Calculated properties

compound	symmetry	method	remark	ΔE relative to the B1 phase [meV atom⁻¹]
erbium monosulfide	P6₃/mmc	DFT (PBEsol)	doubtful: it includes the strain energy of another functional's geometry	180.4
zinc-blende strontium monoxide	F-43m	rigid-ion Morse (force field)	-	288.6